Simulation summary

We ran r2SCAN+rVV10 on rhodium on the iridium site (Rh(Ir)) (site 1 of 3) in MgSc6Ir5 (C2/m) (on 1 of 10 sublattice sites) and found that its density of states N(E) averaged over approximately EF ± 0.4 eV is 0.341 states/eV per atom. We ran PET-MAD-S 1.6 (machine-learned potential) on SrRh2Zn (R-3m) and found that its bulk modulus is 76 GPa.